Crystal & System & Functional & Remark & in-plane infrared intensity Ix + Iy per cell [km/mol] \\
\hline
α-cristobalite SiO2(101) surface with 4.9 single silanol groups per nm² & band of the bend of OH bonded to Hf and Si (one mode per cell) at the reacting site after the step O-Hf(NEtMe)(OH)2* + H2O → O-Hf(OH)3* + HNEtMe (earlier: Hf(NEtMe)4 binds at O-H and loses NEtMe as HNEtMe, then H2O replaces the grafted group's NEtMe with OH, releasing HNEtMe (twice)), 1.6 nm² per periodic cell & DFT (PBEsol) & not checked against measurements; the product may have lower forms; rough, from few k-points & 330 \\